At the PET-OMat-S (machine-learned potential) level, GeBiSbTe₄ [P2] shows an average volume per atom of 34.4 Å3/atom.
According to LDA, a sheet of TaMoS4 [Pm] (1 layer) has a work function φ of 6.17 eV.
According to rev-vdW-DF2, PtHfS₂Te₂ [Pm] has an average volume per atom of 24.6 Å3/atom.
At the PBEsol+U level, Li4Nb3Mn3Te2O16 [Cm] (remark: not the ground state) shows a maximum local spin moment of 4.602 μ_B.
According to PBEsol+D3(BJ), zinc-blende CdSe [F4̄3m] has a calculated min. direct gap of 0.437 eV. Experiment gives it a band gap of 1.7 eV (zincblende, 300 K).
At the LDA level, Hf at a substitutional site (Hf(Li)) in bcc Li (1 out of 54) shows a DOS near E_F (about ±0.4 eV) of 0.543 states/eV per atom.
According to RPBE, the (010) surface of HfTiSi4 [Amm2] (3.6 Å film) has a work function φ of 4.31 eV.
According to LDA, GaLiCs₂H₅F [Cm] (remark: doubtful: the cell and its end members may not have kept one structure) has an excess enthalpy over a mechanical mixture of P3̄m1 Cs₂LiGaF₆ and P3̄m1 Cs₂LiGaH₆ of -17.67 meV/atom.
At the GGA-PBE level, rutile GeO₂(100) [P4₂/mnm] (9.0 Å thick layer) shows an average nearest-neighbor distance ⟨d_NN⟩ of 1.872 angstrom, a slab thickness between the outermost nuclei of 8.695 angstrom and a minimum distance between any two atoms of 1.838 angstrom.
According to GGA-PBE, a neutral Mg vacancy defect (v(Mg)) in MgKAs [Pmmn] (biaxially strained by -3% in the (100) plane (ordered-cell indices), supercell of 24 atoms) has an average nearest-neighbor outward relaxation at the defect site of 0.062 angstrom and a displacement d_max of the most displaced host atom of 0.203 angstrom.
According to PBE0@PBE, a neutral Sn-on-Hf antisite (site 3 of 3) in SnHf3O8 [P3m1] (36-atom cell) has a calculated maximum gap around the Fermi energy of 5.801 eV and a calculated HOMO-LUMO gap of 5.801 eV.
According to GGA-PBEsol, GaInSb₂ [P3m1] (remark: without LO-TO splitting) has a highest-frequency Γ mode without LO–TO splitting of 204 cm-1.
At the PET-OMat-S (machine-learned potential) level, CoMnVTi [P4mm] shows a softest optical mode frequency at q = 0 (negative if unstable) of 153.1 cm-1.
According to PET-OMAD-S (machine-learned potential), Se-site As (As(Se)) (next to 2 Ti and 1 Zr) in TiZrSe₂Te₂ [Pm] (1 out of 8) (remark: doubtful: it includes the strain energy of another functional's geometry) has a substitution energy E_sub of 1.41 eV.
According to MACE-MPA-0 (machine-learned potential), a neutral Te-on-Ag antisite in BiAgSeTe [R3m] (28-atom cell, from the pure elements) has an energy of formation of 0.84 eV.
According to PBE+D3, Ga₄In₂AsN₅ [Cm] has an average volume per atom of 14.8 Å3/atom.
At the GGA-PBE level, NbTa₂C₃ [Immm] shows an E_form of -0.64 eV atom⁻¹.
According to GGA-PBE, VCrO₄(110) [I4₁md] (9.1 Å thick layer) has a VBM depth below vacuum of 6.12 eV.
At the GGA-PBEsol level, a neutral Te vacancy defect (v(Te)) (site 2 of 3) in SnGe₃Te₄ [Cm] (24-atom supercell, referenced to the pure elements) shows an energy of formation of 1.77 eV.
At the GGA-PBEsol level, a neutral Ti vacancy defect (v(Ti)) in PdTiGe [P31m] (27-atom host supercell) shows a DOS near E_F (about ±0.4 eV) of 0.641 states/eV per atom.
At the GGA-PBEsol level, a neutral O interstitial (Oᵢ) in Mn₄MgO₆ [P1̄] (33-atom host supercell) shows a total spin magnetic moment of the cell of 4 μ_B and a maximum local spin moment of 3.566 μ_B.
According to GGA-PBEsol, SnSi₅C₆ [P3m1] has a calculated maximum gap around the Fermi energy of 0.802 eV and a calculated HOMO-LUMO gap of 0.802 eV.
At the PET-OMat-S (machine-learned potential) level, anticotunnite Na₂S(001) (12.5 Å thick layer) shows an E_surf of 0.36 J/m2.
At the GGA-PBE level, corundum-type Ti₂O₃ [R3̄c] shows an E_form of -2.90 eV atom⁻¹. When Ti2O3 (R-3c) is measured, the formation enthalpy is -367 kcal/mol (corundum).